Formula & Space group & Method & Result \\
\hline
YPt2Al & P6_3/mmc, #194 & r2SCAN & elastic constant (C11) 213 GPa; elastic constant (C12) 129 GPa; elastic constant (C13) 94.3 GPa; elastic constant (C33) 184 GPa; elastic constant (C44) 56.9 GPa \\
CaMgF4 & Cmc2_1, #36 & r2SCAN & distance to the next valence band 0.00 eV \\
Sr2PtAg2 & Cmcm, #63 & r2SCAN & field gradient Vzz (Sr) 5.54 ×10²¹ V/m²; field gradient's asymmetry (Sr) 0.56; quadrupole coupling size (Sr) 40.9 MHz; highest NQR line (Sr) 6.64 MHz \\
Pb2PtO4 & Pbam & r2SCAN & energy above hull 5 meV/atom; cohesive energy 4.26 eV/atom; density 9.67 g/cm³; formation energy with spin-orbit coupling -0.970 eV/atom \\